DFT results

Within DFT-r2SCAN, vanadium incorporated on the Sn sublattice (next to 2 S and 4 Te) in TiSn3S4Te4 in C2 (substitution level 1/6) is found to have a substitution energy of -1.19 eV.
the (11-20) Rb4PtAs2 surface in R-3m (thickness t = 8.7 Å) was studied in DFT-r2SCAN, where its surface energy equals 0.30 J/m2.
Within r²SCAN+rVV10, the (11-20) surface of VGaO2 in R-3m (6.9 Å film) is found to have a surface energy of 1.51 J/m2.
ZrNi2Si2 in I4/mmm was studied in vdW-DF-cx (remark: doubtful: it includes the strain energy of another functional's geometry), where its formation energy equals -0.84 eV/atom.